HSE06 ΔSCF on r2SCAN geometries gives a Zn atom (neighbours O at 1.88, 1.88, 1.95 and 2.03 Å; nearest metal In at 2.96 Å; 3.88 Å from the defect) at interstitial H (charge +1; as a hydroxyl; nearest metals Zn at 2.4 Å, In at 2.6 Å, In at 2.7 Å, Ga at 2.9 Å and In at 3.4 Å) in low-density amorphous InGaZnO4 (5.53 g/cm³) (remark: not checked against measurements; a learned potential made the glass; includes a lasting rearrangement of the glass; without the cell's charged background, about 0.2 eV higher per unit of positive charge) a ΔE_B(Zn 2p) with respect to the pristine-film Zn average of -0.26 eV.